## transfer of an N,N'-diisopropylacetamidinato ligand from Al(iPr-amd)(C₂H₅)₂* to the Al/Ni-terminated NiAl(110) surface, leaving Al(C₂H₅)₂*, iPr-amd: N,N'-diisopropylacetamidinate
RPBE//rev-vdW-DF2 results
remark: this method puts whole depositions too far uphill
reaction energy with each species adsorbed separately: 0.41 eV